{"formula": "TiWSi4", "sg": "F222", "xc": "DFT-PBEsol", "polycrystalline longitudinal elastic wave velocity vl [km/s]": 7.221, "speed of sound (shear waves, polycrystal) [km/s]": 4.370, "ΘD (elastic) [K]": 603.5}
{"formula": "Y3ZnAlIn", "sg": "I4/mmm", "xc": "DFT-PBEsol", "polycrystalline longitudinal elastic wave velocity vl [km/s]": 4.602, "speed of sound (shear waves, polycrystal) [km/s]": 2.613, "ΘD (elastic) [K]": 302.5}